Simulation summary

Task: estimate the r2SCAN meta-GGA result for BaPt2BiSb [P21/m].
Answer: mean first-shell distance at the Pt site 2.828 Å